Calculated properties

With r²SCAN, we obtain for rhombohedral ordered Ga0.2Al0.8 [R-3m] a density of 3.65 g/cm³, an energy above competing phases of 36 meV/atom, a cohesive energy of 3.41 eV/atom and a states at Fermi level of 0.40 per eV per atom.
Calculations on cubic Ca3VO4 [Pm-3m] with r²SCAN+U yield a density of 3.80 g/cm³ and an energy above competing phases of 71 meV/atom.